Computed values

β-niobium subnitride, yttrium dissolved at low concentration | r2SCAN meta-GGA | heat of solution of yttrium on the niobium sublattice: 0.04 eV | enthalpy of solution of Y substituting for Nb at the solubility limit: 1.28 eV | Y_Nb defect relaxation volume ΔV_rel: 6.7 Å3 | Y_Nb–vacancy binding energy: -0.05 eV